| Compound | Space group | System | Method | Remark | Result |
|---|---|---|---|---|---|
| ZrMo2N3 | No. 182 | (11-20) plane strained biaxially by -2.4% | DFT-LDA | doubtful | energy relative to the unstrained cell 23.71 meV/atom |
| Ta2NbMoSe8 | No. 44 | (010) plane strained biaxially by +2.4% | PBE+D3(BJ) | - | energy relative to the unstrained cell 13.85 meV/atom; mean in-plane stress, positive in tension 4.416 GPa |